reaction 3 Ir(C2H4)2Cp(g) + 5 SiH3CH3(g) → Ir3Si5(s) + 3 CpH(g) + 17/2 C2H4(g) + 17/2 H2(g) / RPBE//rev-vdW-DF2 (remark: this method missed its lab check, putting depositions too far uphill) / electronic reaction energy -1.39 eV / reaction free energy with each gas at 1 bar (200 °C) -9.54 eV / reaction free energy with each gas at 1 bar (300 °C) -11.05 eV / reaction free energy with each gas at 1 bar (400 °C) -12.56 eV
(2×1)-reconstructed Si(100) surface with each dimer atom capped by a single H, band of the Si-H stretch of SiH bonded to three Si (5 modes per cell) at the reacting site before the step Si-H* + MoCl5 → Si-MoCl4* + HCl, A_cell = 1.2 nm² / DFT-PBEsol / mean length of the stretching bonds 1.506 Å